Calculated properties

Q: What does DFT-PBEsol give for the band of the C-H stretch of CH3 bonded to N (the 4th highest in wavenumber of 6 such; 2 modes per cell) at the reacting site after the step Hf(NMe2)4 → Hf(NMe2)3* + NMe2* on bare AlN(10-10) (computational cell 0.9 nm² in area) (remark: the product may have lower forms)?
A: The mean bond distance of the stretching bonds is 1.109 Å.

Task: estimate the HSE06-D3(BJ)//r2SCAN+rVV10 result for the reaction O-H* + Zr(NMe2)4 → O-Zr(NMe2)3* + HNMe2 (first ligand exchange) on hydroxylated monoclinic ZrO2(-111) with 2.3 terminal OH, 2.3 bridging OH and 2.3 H2O per nm² (slab model with a 1.33 nm² lateral cell) (remark: r2SCAN+rVV10 missed its lab check on barriers; a barrierless path may exist; a lower path may exist; includes a rearrangement after desorption; other bonds change too).
Answer: energetic span of the reaction path, desorption included (largest rise from any state to a later one) 0.03 eV

Q: What does r2SCAN+rVV10 give for the reaction H2S(g) → SH* + H* (dissociative adsorption) at neighbouring atoms of two dimers in one row (bare Si and bare Si) on Si(001)-(2×1) with all other surface sites capped by H (slab model with a 2.36 nm² lateral cell) (remark: not checked against measurements)?
A: The pre-reaction adsorption energy, negative when bound is -0.20 eV and the product energy referenced to the separated reactants is -2.85 eV.

Task: estimate the LDA + Landauer transport result for Co at the (21-31) twin boundary in hcp Ru (substituting for Ru, 1.07 solute atoms per nm²) (remark: the same calculation in r2SCAN missed its lab check on pure metals' clean boundaries; what a magnetic solute adds depends strongly on the functional; the functionals differ on the solute's moment; may not be converged; its magnetic state is unsure).
Answer: RA of the spin-up channel alone 1.52 fΩ m² and specific resistance, ↓ spin channel only 1.52 fΩ m²